Compound & Space group & Method & Magnetization M [μ_B/atom] \\
\hline
TiNiH$_{3}$ & Cmcm & DFT (r2SCAN) & 0.0 \\